Q: What does DFT (r2SCAN) give for Nb2Ta2S7Te in Pm (remark: doubtful: it includes the strain energy of another functional's geometry)?
A: The energy of formation is -1.09 eV/atom.

Task: estimate the PBE+U result for Mn2NiWO6 in #146.
Answer: energy of formation -1.96 eV/atom

Q: What does BEEF-vdW give for Li7Ni2 in #162?
A: The energy of formation is 0.04 eV/atom.

Q: What does SevenNet-l3i5+D3(BJ) (machine-learned potential) give for K4ThSe4 in #12?
A: The energy of formation is -1.46 eV/atom.

Q: What does DFT (PBEsol) give for Rb2AuBr7 in #139?
A: The energy of formation is -0.97 eV/atom.

Task: estimate the WC result for HgZn3Se3Te in #156 (remark: doubtful: it includes the strain energy of another functional's geometry).
Answer: energy of formation -0.46 eV/atom

Q: What does SOGGA give for C14H14N4Se6 in #2 (remark: doubtful: it includes the strain energy of another functional's geometry)?
A: The energy of formation is 0.06 eV/atom.

Task: estimate the rev-vdW-DF2 result for PdInF6 in C2/m.
Answer: energy of formation -1.83 eV/atom